First-principles data

The (100) surface of HF [Cmc21] was studied in r2SCAN+rVV10, where its surface energy equals 0.13 J/m2. Within r²SCAN, the (102) surface of tetragonal CoNiGa$_{8}$ [P4/mmm] (spin-unpolarized) is found to have a surface energy of 1.01 J/m2. Within r2SCAN+rVV10, the (210) surface of triclinic Mg$_{4}$HgCd$_{2}$ZnSb$_{16}$ [P1] is found to have a surface energy of 0.56 J/m2. The (211) surface of K4HgGa12Sb4P6 [I-43m] was studied in r²SCAN (remark: may be polar), where its surface energy equals 0.64 J/m2. The (111) surface of monoclinic MnFe$_{6}$Co$_{2}$ [C2/m] was studied in r²SCAN, where its surface energy equals 2.45 J/m2. Within r²SCAN, the (110) surface of AlCr(BO3)2 [C2/m] is found to have a surface energy of 1.17 J/m2. Within r2SCAN+rVV10, the (10$\bar{1}$7) surface of rhombohedral GeI$_{2}$ [R$\bar{3}$m] is found to have a surface energy of 0.20 J/m2. Within r²SCAN, the (100) surface of tetragonal Y$_{4}$SiS$_{3}$ [I4/mmm] is found to have a surface energy of 0.73 J/m2. The (110) surface of Fe2CoNi3Pt3 [C2] was studied in r²SCAN, where its surface energy equals 2.15 J/m2. The (011) surface of Cs2BeGeTe4 [Fddd] was studied in r2SCAN+rVV10, where its surface energy equals 0.18 J/m2. The (100) surface of orthorhombic Dy$_{9}$S$_{8}$F$_{11}$ [Imm2] was studied in r2SCAN+rVV10, where its surface energy equals 1.14 J/m2. The (001) surface of tetragonal Tl$_{4}$CaTe$_{3}$ [I4/mcm] was studied in r2SCAN+rVV10 (remark: may be polar), where its surface energy equals 0.56 J/m2.